Computed values

[DFT-LDA] Be-doped tetragonal (P42/nmc) Hf0.5Zr0.5O2 with Be on 3.12% of cation sites and compensating vacancies on 1.56% of O sites, εxx = εyy = 0% referred to the polar phase's (001) plane, this phase's own lowest-energy orientation, one SQS realization, Zr16Hf15BeO63 (remark: not checked against measurements; the tetragonal cell is distorted, and is tetragonal only on average): pseudocubic short-axis length = 4.995 angstrom, intermediate edge length of the pseudocubic cell = 5.018 angstrom, max(apc, bpc, cpc) = 5.191 angstrom
[DFT-LDA] antipolar Pbca phase of Hf0.5Zr0.5O2 with Gd and Nb substituted on 12.5% and 12.5% of the cation sites, respectively, stress-free, Hf12Zr12Gd4Nb4O64 SQS supercell, one configuration (remark: not checked against measurements): pseudocubic short-axis length = 4.994 angstrom, intermediate edge length of the pseudocubic cell = 5.045 angstrom, max(apc, bpc, cpc) = 5.209 angstrom
[DFT-LDA] P21/c monoclinic phase of Hf0.5Zr0.5O2 with Er dopants at 6.25% of cation sites and charge-neutralizing O vacancies at 1.56% of sites, stress-free, Hf15Zr15Er2O63 SQS supercell, one configuration (remark: not checked against measurements): pseudocubic short-axis length = 5.099 angstrom, intermediate edge length of the pseudocubic cell = 5.164 angstrom, max(apc, bpc, cpc) = 5.253 angstrom
[DFT-LDA] antipolar Pbca phase of HfO2 with 18.8% Ti substitution on the cation sublattice, stress-free, Hf26Ti6O64 SQS supercell, one configuration (remark: not checked against measurements): pseudocubic short-axis length = 4.891 angstrom, intermediate edge length of the pseudocubic cell = 4.955 angstrom, max(apc, bpc, cpc) = 5.128 angstrom